First-principles data

At the rev-vdW-DF2 level, the reaction Pt(CH3)2(cod)(g) → Pt(s) + 11/2 C(s) + 9/2 CH4(g) (cod: 1,5-cyclooctadiene) (remark: this method missed its lab check, putting depositions too far uphill) shows an electronic reaction energy of -4.50 eV, a reaction free energy with each gas at 1 bar (200 °C) of -6.96 eV, a reaction free energy with each gas at 1 bar (300 °C) of -7.41 eV and a reaction free energy with each gas at 1 bar (400 °C) of -7.86 eV.

At the LAK on r2SCAN geometries level, an O atom (bonded to 4 In at 2.12 to 2.24 Å) in amorphous ternary oxide containing indium and gallium in a mole ratio of 3 to 1 (defect-free, quenched sample 6) (remark: such values missed their lab check; a learned potential made the glass; the sign means little, as η is near 1) shows a quadrupole coupling C_Q of ¹⁷O of 1.28 MHz.

At the LAK on r2SCAN geometries level, 4H-SiC (space group P6₃mc) with 1.56% of the Si atoms replaced by Zn (7.6×10²⁰ cm⁻³) (periodic array of neutral dopants, site beside 4 C (hexagonal), at the undoped r2SCAN lattice, site symmetry 3m, no spin-orbit coupling) (remark: not checked against measurements; another form is close in energy, and other methods may prefer it; the valence band edge is ill-defined) shows a theoretical mean energy of the minority-spin impurity band in the gap (above the valence band edge) of 0.34 eV, a theoretical bottom of the minority-spin impurity band in the gap (above the valence band edge) of 0.11 eV, a theoretical top of the minority-spin impurity band in the gap (above the valence band edge) of 0.59 eV, a filling of the minority-spin impurity band in the gap of 33 %, a share on Zn of the minority-spin impurity band in the gap of 17 % and a share on Zn's neighbors of the minority-spin impurity band in the gap of 38 %.

According to RPBE//rev-vdW-DF2, the reaction CH3C(CH2)(CH3)NH2* → CH3C(CH)(CH3)NH2* + H* on W(110) has an activation barrier from the adsorbed reactant of 0.61 eV.

According to HSE06, a Ge–N defect pair (GeAl–NO) in corundum (Al2O3) (charge -1, spin 1/2, about C1 symmetry, nucleus: O with 3 Al at 1.82 to 1.95 Å and 1 Ge at 2.21 Å, 2.21 Å from the atom with the most spin) (remark: this charge is never the stable one) has a net p spin on the atom (in its PAW sphere) of 0.040 electrons.

At the r2SCAN-D4//ωB97X-D3(BJ) level, the gas-phase conversion of Al(CH3)I2 to AlI3 via protonolysis by HI with release of CH4 shows a reaction enthalpy at 298 K of -133.4 kJ/mol.

According to PBEsol on HSE06 geometries, interstitial H (charge +1; 0.1 Å into the amorphous SiO2 from the interface; nearest its centre are H at 0.0 Å, O at 1.0 Å and O at 1.6 Å) in a stack of amorphous HfO2 on amorphous SiO2 (remark: atoms' shifts narrowly missed their lab check; one small model of the interface) has an initial-state O 1s binding-energy shift caused by the defect (one atom 3.5 Å from the defect's centre, the lower in value of 2 sorts there) of 0.25 eV, an initial-state O 1s binding-energy shift caused by the defect (one atom 3.5 Å from the defect's centre, the higher in value of 2 sorts there) of 0.57 eV and an initial-state Si 2p binding-energy shift caused by the defect (one atom 3.6 Å from the defect's centre) of 0.30 eV.

According to PBEsol ΔSCF on r2SCAN+rVV10 geometries, a C atom (bonded to 2 H, and to Cl and Si of the surface) of intact adsorbed CH2 on Si(100)-(2×1), with one Cl on each dimer atom (coverage 0.85 per nm²) (remark: not checked against measurements; at best metastable, as a reacted form is lower; less sure, as electrons probably drifted into a level that the hole pulls down) has a core-level C 1s binding-energy shift (relative to C bonded to 4 H in gaseous CH4) of 0.11 eV.